{"compound": "trigonal MgHg₄S₅", "space_group": "P3m1", "method": "r2SCAN+rVV10", "gap slope with pressure [meV/GPa]": 15.9, "calculated gap slope with log volume [eV]": -0.97, "calculated least direct gap slope with log volume [eV]": -0.97, "hydrostatic bulk modulus [GPa]": 61.2}
{"compound": "B6Sb", "space_group": "R-3m", "method": "DFT (r2SCAN)", "gap slope with pressure [meV/GPa]": 23.6, "calculated gap slope with log volume [eV]": -3.91, "calculated least direct gap slope with log volume [eV]": -5.59, "hydrostatic bulk modulus [GPa]": 166}
{"compound": "triclinic C₂H₇GdO₈S", "space_group": "P1̄", "method": "r2SCAN+rVV10", "gap slope with pressure [meV/GPa]": 78.3, "calculated gap slope with log volume [eV]": -4.05, "calculated least direct gap slope with log volume [eV]": -4.60, "log moment slope with log volume": 0.00, "hydrostatic bulk modulus [GPa]": 51.8}
{"compound": "rhombohedral Sr₃InCrO₆", "space_group": "R3̄c", "method": "r2SCAN+U", "gap slope with pressure [meV/GPa]": 29.4, "calculated gap slope with log volume [eV]": -3.50, "calculated least direct gap slope with log volume [eV]": -3.86, "log moment slope with log volume": 0.11, "hydrostatic bulk modulus [GPa]": 119}
{"compound": "Na4Ni7(PO4)6", "space_group": "Cm", "method": "r2SCAN+U", "gap slope with pressure [meV/GPa]": -21.0, "calculated gap slope with log volume [eV]": 1.79, "calculated least direct gap slope with log volume [eV]": 1.89, "log moment slope with log volume": 0.01, "hydrostatic bulk modulus [GPa]": 85.4}
{"compound": "orthorhombic Ba₅In₂Sb₆", "space_group": "Pbam", "method": "r2SCAN+rVV10", "gap slope with pressure [meV/GPa]": -1.8, "calculated gap slope with log volume [eV]": 0.06, "calculated least direct gap slope with log volume [eV]": 0.08, "hydrostatic bulk modulus [GPa]": 34.0}
{"compound": "rhombohedral Ca₃BN₂I₃", "space_group": "R32", "method": "r2SCAN+rVV10", "gap slope with pressure [meV/GPa]": 56.5, "calculated gap slope with log volume [eV]": -1.46, "calculated least direct gap slope with log volume [eV]": -2.15, "hydrostatic bulk modulus [GPa]": 25.9}
{"compound": "rhombohedral Mg₂AlSbO₆", "space_group": "R3", "method": "DFT (r2SCAN)", "gap slope with pressure [meV/GPa]": 48.9, "calculated gap slope with log volume [eV]": -9.48, "calculated least direct gap slope with log volume [eV]": -9.64, "hydrostatic bulk modulus [GPa]": 194}
{"compound": "orthorhombic MnSbS₂Cl", "space_group": "Pnma", "method": "r2SCAN+rVV10", "gap slope with pressure [meV/GPa]": 1.6, "calculated gap slope with log volume [eV]": -0.07, "calculated least direct gap slope with log volume [eV]": 0.88, "log moment slope with log volume": 0.11, "hydrostatic bulk modulus [GPa]": 41.6}
{"compound": "orthorhombic Ba₃Ca₃Cr₂N₈", "space_group": "P2₁2₁2₁", "method": "DFT (r2SCAN)", "gap slope with pressure [meV/GPa]": 17.1, "calculated gap slope with log volume [eV]": -1.24, "calculated least direct gap slope with log volume [eV]": -1.25, "hydrostatic bulk modulus [GPa]": 73.0}
{"compound": "tetragonal barium tin tetrafluoride", "space_group": "P4/nmm", "method": "r2SCAN+rVV10", "gap slope with pressure [meV/GPa]": -130, "calculated gap slope with log volume [eV]": 4.32, "calculated least direct gap slope with log volume [eV]": 2.29, "hydrostatic bulk modulus [GPa]": 33.1}
{"compound": "monoclinic CaAgNiF₆", "space_group": "C2/c", "method": "r2SCAN+U", "gap slope with pressure [meV/GPa]": -36.1, "calculated gap slope with log volume [eV]": 2.15, "calculated least direct gap slope with log volume [eV]": 2.24, "log moment slope with log volume": 0.06, "hydrostatic bulk modulus [GPa]": 59.6}
{"compound": "tetragonal Sr₂HfGeO₆", "space_group": "P4/mmm", "method": "DFT (r2SCAN)", "gap slope with pressure [meV/GPa]": 59.6, "calculated gap slope with log volume [eV]": -10.6, "calculated least direct gap slope with log volume [eV]": -8.89, "hydrostatic bulk modulus [GPa]": 178}
{"compound": "monoclinic NiMn₅O₁₂", "space_group": "C2/m", "method": "r2SCAN+U+rVV10", "gap slope with pressure [meV/GPa]": -42.2, "calculated gap slope with log volume [eV]": 1.88, "log moment slope with log volume": 0.11, "hydrostatic bulk modulus [GPa]": 44.6}
{"compound": "FrP3O8", "space_group": "P-3", "method": "DFT (r2SCAN)", "gap slope with pressure [meV/GPa]": 117, "calculated gap slope with log volume [eV]": -5.70, "calculated least direct gap slope with log volume [eV]": -6.52, "hydrostatic bulk modulus [GPa]": 48.6}
{"compound": "tetragonal YAlO₂S", "space_group": "P4mm", "method": "DFT (r2SCAN)", "gap slope with pressure [meV/GPa]": 46.8, "calculated gap slope with log volume [eV]": -5.88, "calculated least direct gap slope with log volume [eV]": -5.88, "hydrostatic bulk modulus [GPa]": 126}